According to rigid-ion Morse (force field), the (100) surface of Li₂GeO₃ (Cmc2₁) (4.8 Å film) has a surface energy of 0.72 J/m².
According to PET-OMat-S (machine-learned potential), the (112̄0) surface of AlB2-type ScB₂ (P6/mmm) (7.8 Å film) has a surface energy of 2.86 J/m².
According to DFT-PBEsol, the (111) surface of Te (Pm-3m) (14.5 Å film) has a surface energy of 0.42 J/m².
At the DFT (LDA) level, the (112̄0) surface of KScO₂ (R3̄m) (9.6 Å film) shows a surface energy of 1.28 J/m².
According to DFT-PBE, the (100) surface of alpha-PbO2-type GeO₂ (Pbcn) (8.7 Å film) (remark: doubtful: it includes the strain energy of another functional's geometry) has a surface energy of 1.46 J/m².
At the PET-OMAD-S (machine-learned potential) level, the (010) surface of Ta₂VC₃ (Immm) (4.4 Å film) shows a surface energy of 1.65 J/m².
At the DFT (r2SCAN) level, the (100) surface of Mn₂Sb (P4/nmm) (7.7 Å film) (remark: not the ground state; doubtful: it includes the strain energy of another functional's geometry) shows a surface energy of 0.87 J/m².
According to DFT (LDA), the (010) surface of double perovskite MgLa₂TiO₆ (8.5 Å film) (remark: doubtful: it includes the strain energy of another functional's geometry) has a surface energy of 1.41 J/m².
At the DFT-PBE level, the (010) surface of GeSi3O8 (Immm) (9.1 Å film) shows a surface energy of 1.10 J/m².
At the Stillinger-Weber (force field) level, the (010) surface of Zn₆SSe₅ (Cm) (6.0 Å film) shows a surface energy of 0.96 J/m².
According to MACE-MPA-0 (machine-learned potential), the (100) surface of PdAg₂ (C2/m) (8.5 Å film) has a surface energy of 1.15 J/m².
According to SevenNet-l3i5 (machine-learned potential), the (001) surface of AuCuIn (Cmcm) (9.1 Å film) has a surface energy of 0.74 J/m².
At the r2SCAN+rVV10 level, the (112̄0) surface of In₃GaN₃As (P3m1) (3.6 Å film) (remark: doubtful: it includes the strain energy of another functional's geometry) shows a surface energy of 0.65 J/m².
At the SevenNet-0 (machine-learned potential) level, the (110) surface of LiMgPdSn-type VFeCoAl (4.0 Å film) shows a surface energy of 2.16 J/m².
At the DFT-PBEsol level, the (010) surface of ordered Sn₀.₅Ge₀.₅N (Ima2) (3.8 Å film) shows a surface energy of 1.23 J/m².
At the DFT-PBE level, the (100) surface of In3GaTe4 (I-42m) (8.2 Å film) (remark: doubtful: it includes the strain energy of another functional's geometry) shows a surface energy of 0.13 J/m².